Calculated properties

[r2SCAN+rVV10] H-passivated Si(001)-2×1, reaction SnCl2(g) + H* → SnHCl2* (insertion in a surface bond) at a surface Si atom, 2.36 nm² supercell (remark: its k-points omit Γ, so the gap may be too wide): highest occupied level of the slab (before the step, relative to vacuum) = -5.38 eV, lowest unoccupied level of the slab (before the step, relative to vacuum) = -3.40 eV
[r2SCAN+rVV10] α-cristobalite SiO2(101) with 4.9 single silanols per nm², etch step (*O)3SiF + H2(g) → (*O)2SiHF + *OH (H2 breaking the Si-O back bond), 1.63 nm² cell: highest occupied level of the slab (before the step, relative to vacuum) = -8.21 eV, lowest unoccupied level of the slab (before the step, relative to vacuum) = -1.53 eV, change in the cell's outward dipole (at the transition state, from the surface before the step) = -0.03 e Å